Computed values

Within DFT (PBEsol), Ba2SrMnS4O2 (I4/mmm) is found to have a calculated density of 4.368 g/cc, an average nearest-neighbour interatomic distance of 2.358 angstrom, an a of 7.277 angstrom, a lattice constant c of 8.291 angstrom, a mean nearest-neighbour distance of O of 1.665 angstrom and a mean nearest-neighbour distance of S of 2.372 angstrom.

A neutral gallium-site vacancy (site 2 of 2) in ScInGaN3 (P3m1) (36-atom simulation cell) was studied in DFT (r2SCAN), where its net magnetic moment of the simulation cell (spin only) equals 3 μB and its largest local spin magnetic moment μ_spin equals 0.725 μB.

Aluminum incorporated on the silicon sublattice in La2RhSi3 (P6/mmm) (1 of 12 replaced) was studied in r²SCAN+SOC, where its near-Fermi-level density of states (DOS, window half-width ≈ 0.4 eV) equals 0.466 states/eV per atom.

Ta7Ir6(10-11) (R-3m) (13.4-Å-thick slab) was studied in hybrid DFT (HSE06), where its near-Fermi-level density of states (DOS, window half-width ≈ 0.2 eV) equals 0.709 states/eV per atom.

A neutral oxygen-site vacancy (3-fold site) in CaIn2TiO6 (R3) (40-atom simulation cell) was studied in DFT (r2SCAN), where its greatest distance moved by any host atom equals 0.441 angstrom.

Within GAM, V3Ir(110) (Fm-3m) (8.4-Å-thick slab) (remark: doubtful: it includes the strain energy of another functional's geometry) is found to have a γ_surf of 3.15 J/m².

Ca2Rh2Fe2AsP3 (C2) was studied in SevenNet-l3i5 (machine-learned potential), where its polycrystalline shear modulus in the Voigt-Reuss-Hill approximation equals 51.90 GPa, its Young's modulus E in the Hill approximation equals 136.8 GPa, its highest Γ-point phonon frequency of the simulation cell equals 394.5 cm^-1, its enthalpy of mixing ΔH_mix from the I-4m2 end members CaRhFeP2 and CaRhFeAs2 equals -8.724 meV atom⁻¹, its Poisson's ratio (Hill) equals 0.318 and its polycrystalline P-wave velocity equals 5.679 km s⁻¹.

BaZrF6 (Cmme) was studied in evGW0@r²SCAN, where its calculated band gap equals 11.12 eV.

Within hybrid DFT (HSE06), SrZrPd2(110) (P4/mmm) (9.6-Å-thick slab) is found to have a WF of 2.92 eV.

Within r²SCAN+SOC, Pd8SbSe2 (C2/m) (remark: doubtful: it includes the strain energy of another functional's geometry) is found to have a formation energy of -0.26 eV per atom.

Within DFT (r2SCAN), a (010) film of Ag2Cu2TeO6 (about 9 Å thick (on the ordered crystal's own axes)) (remark: not the ground state) is found to have a net magnetic moment μ of 0.18 μB/atom.

Within DFT (PBEsol), KEuPdO3 (C2/m) is found to have an a of 13.00 angstrom, a lattice parameter b of 3.899 angstrom and a lattice constant c of 7.315 angstrom.